DFT results

| Compound | System | Method | Remark | Surface stress along the cell's 5.03 Å edge (positive if tensile) [N/m] | Surface stress perpendicular to the cell's 5.03 Å edge (positive if tensile) [N/m] | Magnitude of the shear surface stress along the cell's 5.03 Å edge [N/m] |
|---|---|---|---|---|---|---|
| slab model of the orthorhombic Pbcn ZrO2 (010) surface (free-standing, 6 cation layers) | indexed on a 5.0 × 5.6 × 5.2 Å cell, bare | r2SCAN+rVV10 | not checked against measurements; the Pbcn crystal isn't quite a minimum; it may have no barrier to the lower form; only metastable | -0.07 | -5.73 | 0.01 |